orthorhombic Ga<sub>2</sub>PdCaGe (Imm2); r²SCAN; Re ε<sub>r</sub> at 633 nm wavelength 5.3; absorptive part ε<sub>2</sub> of the complex permittivity for 633 nm light 18
SrSn2 (R-3m), 119Sn Mössbauer spectrum; r²SCAN; Sn IS vs. CaSnO<sub>3</sub> or SnO<sub>2</sub> 2.05 mm/s; Sn Mössbauer ΔE<sub>Q</sub> 1.04 mm/s; EFG tensor eigenvalue V<sub>zz</sub> for Sn -12.6 ×10²¹ V/m²; asymmetry parameter η of the Sn EFG tensor 0.00
orthorhombic In<sub>2</sub>MgNaBr<sub>5</sub> (Cmc2<sub>1</sub>); r2SCAN+rVV10; formation energy per atom -1.23 eV atom⁻¹
rhombohedral SnGe<sub>4</sub>Te<sub>4</sub>Se (R3m); r2SCAN+rVV10; hole effective mass in the ab plane 0.15 m₀; c-axis hole effective mass 0.23 m₀